Calculated properties

r2SCAN gives Hf6CoBi2 (space group P-62m) a real dielectric function ε1(633 nm) of 1.6 and an imaginary permittivity ε″ at 633 nm of 20. r2SCAN predicts that Ca3YMg4 (space group P4/mmm) has a real dielectric function ε1(633 nm) of -5.9 and an imaginary permittivity ε″ at 633 nm of 10. r2SCAN predicts that CaMgAg2 (space group P4/mmm) has a real dielectric function ε1(633 nm) of -18 and an imaginary permittivity ε″ at 633 nm of 13. r2SCAN predicts that Mo2FeGaN (space group P4/mmm) has a real dielectric function ε1(633 nm) of 3.8 and an imaginary permittivity ε″ at 633 nm of 28. r2SCAN gives Ca2MgZn9 (space group R-3m) a real dielectric function ε1(633 nm) of -16 and an imaginary permittivity ε″ at 633 nm of 19. r2SCAN gives IrPdSb (space group P2_1/m) a real dielectric function ε1(633 nm) of 7.4 and an imaginary permittivity ε″ at 633 nm of 27. r2SCAN predicts that Zr2NbBi (space group P4/mmm) has a real dielectric function ε1(633 nm) of 7.4 and an imaginary permittivity ε″ at 633 nm of 25. r2SCAN predicts that Zn3Al2 (space group R-3m) has a real dielectric function ε1(633 nm) of -44 and an imaginary permittivity ε″ at 633 nm of 36.